Computed values

Calculations on a neutral K vacancy (next to 2 Br and 4 Cl) in K2BrCl in P4/mmm (32-atom cell, from the pure elements) with PBEsol yield a formation energy of 5.10 eV.

Calculations on neutral Vac(Li) in Zn₃Li in P6₃/mmc, no. 194 (in the zinc-rich limit, using a cell of 24 atoms) with PBE yield a formation energy of 0.45 eV.

Calculations on neutral Vac(N) (next to 3 Hf and 3 Zr) in ZrHfN₂ in P3̄m1, no. 164 (32-atom cell, μ_i = μ_i(pure element)) with vdW-DF-C09 (remark: doubtful: it includes the strain energy of another functional's geometry) yield a formation energy of 4.39 eV.

With PBE, we obtain for neutral Vac(O) (site 5 of 6) in Mg₄GeSiO₈ in Ima2, no. 46 (28-atom cell, μ_i = μ_i(pure element)) a formation energy of 6.58 eV.

With optB86b-vdW, we obtain for neutral Hᵢ in β-germanium nitride in P6₃/m, no. 176 (in the nitrogen-rich limit, using a cell of 28 atoms) (remark: doubtful: it includes the strain energy of another functional's geometry) a formation energy of 1.71 eV.

With PBEsol, we obtain for neutral Vac(Si) (next to 1 Ge and 3 Sn) in SnGe₅Si₂ in P3m1, no. 156 (32-atom cell, μ_i = μ_i(pure element)) (remark: doubtful: it includes the strain energy of another functional's geometry) a formation energy of 1.33 eV.

With PBE+D3(BJ), we obtain for neutral Vac(O) (site 2 of 4) in Si₃CO₈ in C2, no. 5 (24-atom cell, μ_i = μ_i(pure element)) (remark: doubtful: it includes the strain energy of another functional's geometry) a formation energy of 4.52 eV.

Calculations on neutral Vac(Nb) in Nb₂TaN₃ in P6̄m2, no. 187 (24-atom cell, μ_i = μ_i(pure element)) with PET-MAD-S 1.6 (machine-learned potential) yield a formation energy of 2.97 eV.

Calculations on neutral Vac(Al) (next to 6 Al, 3 Ni and 3 Pd) in Al₃NiPd in P3m1, no. 156 (30-atom cell, μ_i = μ_i(pure element)) with LDA (remark: doubtful) yield a formation energy of 2.65 eV.

With PET-OMAD-S (machine-learned potential), we obtain for neutral Vac(Ga) in GaIn₂Sb₃ in P3m1, no. 156 (24-atom supercell under +2% (0001) biaxial strain ({111} of the parent cubic lattice), pure-element chemical potentials) a formation energy of 2.05 eV.

With PBE, we obtain for neutral Vac(Al) in AlInAsSb in Pmm2, no. 25 (32-atom cell, μ_i = μ_i(pure element)) (remark: doubtful) a formation energy of 2.30 eV.

With PBEsol, we obtain for a neutral Se-on-Ni antisite in NiSe in R3m (30-atom cell, Se-rich) a formation energy of 1.77 eV.

With r2SCAN+D3(BJ)-ATM, we obtain for neutral Fᵢ in theta-alumina (in the aluminum-rich limit, using a cell of 30 atoms) (remark: doubtful: it includes the strain energy of another functional's geometry) a formation energy of 0.81 eV.

Calculations on neutral Vac(Ge) (site 1 of 2) in SnGe₂SiO₈ in Cmm2, no. 35 (24-atom cell, μ_i = μ_i(pure element)) with LDA (remark: doubtful: it includes the strain energy of another functional's geometry) yield a formation energy of 10.49 eV.

With PBEsol, we obtain for neutral Vac(O) (site 7 of 8) in Ti₃ZrO₈ in Cm, no. 8 (36-atom cell, μ_i = μ_i(pure element)) a formation energy of 5.35 eV.

Calculations on neutral Vac(I) (2-fold site) in AuLiI₄ in P2₁/c, no. 14 (24-atom cell, μ_i = μ_i(pure element)) with PBE+D4 (remark: doubtful: it includes the strain energy of another functional's geometry) yield a formation energy of 1.56 eV.